crystal	symmetry	functional	result
La3Rh4Al2	C2/m	r2SCAN	mean Bader basin volume (La) 22.3 Å³; mean Bader basin volume (Rh) 25.7 Å³; mean Bader basin volume (Al) 10.6 Å³
ScAuGe	F-43m	r2SCAN	mean Bader basin volume (Sc) 11.3 Å³; mean Bader basin volume (Au) 26.7 Å³; mean Bader basin volume (Ge) 22.5 Å³
AuSn3P	P2_1/m	r2SCAN+rVV10	mean Bader basin volume (Au) 26.1 Å³; mean Bader basin volume (Sn) 24.1 Å³; mean Bader basin volume (P) 26.4 Å³
LaNiPtSn2	P2_1/m	r2SCAN	mean Bader basin volume (La) 22.6 Å³; mean Bader basin volume (Ni) 16.4 Å³; mean Bader basin volume (Pt) 26.5 Å³; mean Bader basin volume (Sn) 21.2 Å³